Calculated properties

r2SCAN predicts that interstitial B at the metastable form of the coincidence interface of tetragonal MoSi2(110) with O-terminated α-quartz SiO2(0001) (minimum-energy interstitial site, 1 solute atom/1.59 nm², supercell matching 9:7 surface cells, rotation θ = 19°, ε(SiO₂) = 4.4%, 4%) (remark: not checked against measurements; an idealized interface, with no sites tried inside the SiO2; the partner has distorted; the clean interface may be only metastable; the host has moments that may be an artifact) has a segregation energy relative to an interstitial site in bulk MoSi₂ (negative = favourable) of -2.08 eV.